Simulation summary

CsNO2 (P3121), interstitial O, in equilibrium with the phases into which the crystal would decompose
functional: r2SCAN with HSE06 band edges
charge-state 0 formation energy (EF at the VB maximum): 2.40 eV
charge-state -2 formation energy (EF at the VB maximum): 8.53 eV

GeP2 (Pbam), N on P's site, site 4h at 0.05 0.9 0.5, in the growth that favours it most
functional: r2SCAN+rVV10 with HSE06 band edges
charge-state 0 formation energy (EF at the VB maximum): 1.38 eV

Ni3Cs2S4 (#194), Li_i, under the most favorable growth conditions for the defect
functional: r2SCAN+rVV10 with HSE06 band edges
remark: further charges may be stable
charge-state +1 formation energy (EF at the VB maximum): 0.18 eV
charge-state -1 formation energy (EF at the VB maximum): 5.39 eV

β-yttrium fluoride, Mg_Y, under the most favorable growth conditions for the defect
functional: r2SCAN with HSE06 band edges
remark: further charges may be stable
charge-state +1 formation energy (EF at the VB maximum): 2.33 eV
charge-state 0 formation energy (EF at the VB maximum): 1.75 eV
charge-state -1 formation energy (EF at the VB maximum): 4.34 eV

GaMg2AgTe4 (#121), H_i, under the most favorable growth conditions for the defect
functional: r2SCAN+rVV10 with HSE06 band edges
charge-state +1 formation energy (EF at the VB maximum): 0.81 eV
charge-state -1 formation energy (EF at the VB maximum): 2.95 eV

ZnDy2S4 (#62), H_i, under the most favorable growth conditions for the defect
functional: r2SCAN with HSE06 band edges
remark: further charges may be stable
charge-state +1 formation energy (EF at the VB maximum): -0.26 eV
charge-state -1 formation energy (EF at the VB maximum): 3.73 eV

GaMg2PN4 (#31), Zn_Ga, under the most favorable growth conditions for the defect
functional: r2SCAN with HSE06 band edges
remark: further charges may be stable
charge-state 0 formation energy (EF at the VB maximum): 1.91 eV
charge-state -1 formation energy (EF at the VB maximum): 2.80 eV

SrBaGeS4 (#11), v_S, 4f (0.5, 0.01, 0.25), growth limit minimizing the defect's ΔHf
functional: r2SCAN+rVV10 with HSE06 band edges
remark: further charges may be stable; By its imaginary polar vibration the perfect crystal would distort at 0 K, and these numbers are for the undistorted form
charge-state +2 formation energy (EF at the VB maximum): -1.21 eV
charge-state +1 formation energy (EF at the VB maximum): 0.21 eV
charge-state 0 formation energy (EF at the VB maximum): 1.12 eV